DFT results

## Cd3ZnSTe2Se (Pm)
WC results
calculated bandgap: 0.00 eV